First-principles data

With r2SCAN, we obtain for CMoV (P2₁/c, monoclinic) a formation energy of -0.37 eV atom⁻¹.